When a neutral Pt vacancy (5-fold site) in La2RuPt3As4 (P-4m2) (30-atom cell, from the pure elements) is calculated with r²SCAN, the ΔEf is 1.5 eV.